Computed values

Task: estimate the PBEsol result for C6NbTa2W3 in Cm.
Answer: electronic DOS in a window of about ±0.4 eV centered on the Fermi energy 0.510 states/eV per atom

Q: What does rVV10 give for TiPtSe3Te in P3m1?
A: The electronic DOS in a window of about ±0.4 eV centered on the Fermi energy is 0.532 states/eV per atom.

Q: What does WC give for Ta3Si in P1?
A: The electronic DOS in a window of about ±0.4 eV centered on the Fermi energy is 0.669 states/eV per atom.

Q: What does r²SCAN give for Zr2NiAl8 in P4/mmm?
A: The electronic DOS in a window of about ±0.4 eV centered on the Fermi energy is 0.357 states/eV per atom.